Simulation summary

Calculations on Ac2 Ce1 Cu1 S5 (Cmc2<sub>1</sub>, #36) with r2SCAN yield a resistivity × MFP, worst axis of 576 ×10⁻¹⁶ Ω m² and a transport spin polarization of 9 %.
Calculations on Ho2FeC4 (Ibam) with r2SCAN yield a resistivity × MFP, worst axis of 758 ×10⁻¹⁶ Ω m².
Calculations on Co6 Ge4 Sc1 (P-6m2, #187) with r2SCAN yield a resistivity × MFP, worst axis of 43.8 ×10⁻¹⁶ Ω m².
With r2SCAN, we obtain for Nb1 Ni1 P1 Zr1 (P2<sub>1</sub>/m, #11) a resistivity × MFP, worst axis of 35.8 ×10⁻¹⁶ Ω m².
Calculations on Mg1 Sc7 (I4mm, #107) with r2SCAN yield a resistivity × MFP, worst axis of 38.4 ×10⁻¹⁶ Ω m².
Calculations on Er6 Ni2 Sn1 (Immm, #71) with r2SCAN yield a resistivity × MFP, worst axis of 39.4 ×10⁻¹⁶ Ω m².
Calculations on C2 Ta1 V1 (R-3m, #166) with r2SCAN yield a resistivity × MFP, worst axis of 12.4 ×10⁻¹⁶ Ω m².
With r2SCAN+rVV10, we obtain for Ba6Pd2As (C2/m) a resistivity × MFP, worst axis of 95.6 ×10⁻¹⁶ Ω m² and a transport spin polarization of 32 %.